Computed values

compound & space group & system & method & volume [Å³/atom] \\
\hline
AgCuGa2Se2Te2 & C2, #5 & - & DFT-HSE06 & 26.3 \\
ScTiCuAl3 & P-6m2, #187 & 2 + 2 superlattice & DFT-PBEsol & 16.2 \\
BaAg2SbAs & I4mm, #107 & 3 + 3 superlattice & DFT-r2SCAN & 25.7 \\
HfPdNiGa & F-43m, #216 & - & DFT-r2SCAN & 15.0 \\